formula  system  functional  remark  shortest bond length O-Zn [Å]  longest bond length O-Zn [Å]  bond length O-In (to the adsorbate) [Å]
hydroxylated (0001) slab of wurtzite ZnO (bridging OH: 5.6 nm⁻²)  surface O atom (bonded to 3 Zn, and to In of the adsorbate; level with the adsorbate-free surface's top heavy atom; one of 2 alike) beside the adsorbed product of the step O-H* + O-InMe2* → (O)2InMe* + CH4 (earlier: InMe3 binds at O-H and loses Me as CH4), θ = 0.92 nm⁻²  r2SCAN+rVV10  the slab has an unscreened polarization field; the product may have lower forms  2.03  2.20  2.08